Within PBEsol, a (001) slab of monoclinic ferric arsenate (11.0 Å film) (remark: not the ground state) is found to have a maximum local spin moment of 3.773 Bohr magnetons.

Within r2SCAN, a (110) slab of monoclinic Co1 Cu5 Ni4 (space group C2/m) (10.1 Å film) is found to have an E_surf of 2.24 J/m2.

Within vdW-DF-cx, nickel-site copper (Cu_{Ni}) in CdI2-type nickel dioxide (1 in 9) is found to have a total spin moment ms of the cell of 1 Bohr magnetons and a maximum local spin moment of 0.374 Bohr magnetons.

Within r2SCAN+rVV10, platinum-site rhodium (Rh_{Pt}) in tetragonal H4 Pt1 Sr2 (space group I4/mmm) (1 in 5) is found to have an energy of substitution of 1.98 eV.